First-principles data

The Li–vacancy complex (Li_i–V_Si) in alpha-quartz O2Si (space group P3221) (charge -2, spin 1/2, about C1 symmetry, nucleus: O with 1 Si at 1.60 Å and 1 Li at 1.89 Å, with the most spin) was studied in r²SCAN on HSE06 geometries (remark: HSE06, which gave the structure, may spread the hole too far; in a test radical the isotropic part was over 25% off the all-electron value), where its isotropic ¹⁷O hyperfine constant A_iso equals -83.8 MHz and its uniaxial hyperfine constant b of the oxygen-17 nucleus (A∥ = a + 2b) equals -93.5 MHz.